When substitutional gold on the magnesium site in Ag2MgGeO4 in I-4 (substitution level 1/4) is calculated with r2SCAN, the calculated widest DOS gap near the Fermi level E_F is 0.640 eV and the calculated energy gap between occupied and unoccupied states is 0.035 eV.
When substitutional yttrium on the scandium site (10-fold site) in Sc2RuZn4 intermetallic in P4/nmm (substitution level 1/8) is calculated with r2SCAN, the unit cell dimension a is 6.761 angstrom, the unit cell dimension c is 5.001 angstrom, the avg. dopant–NN distance (10 neighbors) is 2.804 angstrom and the lattice volume change on a per-atom basis is 2.125 %.